Simulation summary

When rhenium cluster (n = 3) on a monolayer MoSe2 support is calculated with r2SCAN+rVV10 (remark: this method missed its lab check; reactions weren't searched for, so a lower one may exist), the energy of a form that breaks surface bonds, relative to the lowest intact form is -2.49 eV.

We ran r2SCAN+rVV10 on a 3-atom Ru cluster on α-cristobalite SiO2(101) with 2.4 OSiMe3 and 2.4 OH per nm² (remark: this method missed its lab check; reactions weren't searched for, so a lower one may exist) and found that its energy of a form that breaks surface bonds, relative to the lowest intact form is -0.17 eV.

When a 6-atom Re cluster on bare GaAs(110) is calculated with r2SCAN+rVV10 (remark: this method missed its lab check; reactions weren't searched for, so a lower one may exist), the energy of a form that breaks surface bonds, relative to the lowest intact form is -1.43 eV.

When a 5-atom Zn nanocluster on a single-layer 1T-SnS2 nanosheet is calculated with r2SCAN+rVV10 (remark: this method missed its lab check; reactions weren't searched for, so a lower one may exist), the energy of a form that breaks surface bonds, relative to the lowest intact form is -0.36 eV.

We ran r2SCAN+rVV10 on Co_6 on TiN(111) terminated by a complete O layer in the sites of the next N layer, with one-third of the O atoms carrying H (remark: an idealized termination; this method missed its lab check; reactions weren't searched for, so a lower one may exist) and found that its energy of a form that breaks surface bonds, relative to the lowest intact form is -2.24 eV.

We ran r2SCAN+rVV10 on Al_3 on hydroxylated monoclinic HfO2(-111) (2.3 terminal, 2.3 bridging OH per nm²) (remark: this method missed its lab check; reactions weren't searched for, so a lower one may exist) and found that its energy of a form that breaks surface bonds, relative to the lowest intact form is -1.69 eV.

We ran r2SCAN+rVV10 on Au_4 on Si(111) terminated with 1 ML CH3, counted as one CH3 per top Si atom (remark: this method missed its lab check; reactions weren't searched for, so a lower one may exist) and found that its energy of a form that breaks surface bonds, relative to the lowest intact form is -1.68 eV.

When a Mn cluster with 6 atoms on θ-TaN(0001), the next N sites being fully occupied by NH is calculated with GGA-PBEsol (remark: an idealized termination; the same calculation in r2SCAN+rVV10 missed its lab check; reactions weren't searched for, so a lower one may exist), the energy of a form that breaks surface bonds, relative to the lowest intact form is -5.71 eV.